Simulation summary

HSE06 ΔSCF on r²SCAN+rVV10 geometries gives a C atom (bonded to H and 2 O, and to O of the surface) of intact adsorbed HCOOH on bare monoclinic HfO2(001) (coverage 0.95 per nm²) (remark: its lab check passed, but had no case like this; the surface is metastable, as it has a lower form; at best metastable, as a reacted form is lower; a bond of the surface opens) a C 1s core-level binding energy (CLBE, from the surface's pre-adsorption vacuum level, aligned to one measured peak) of 295.36 eV.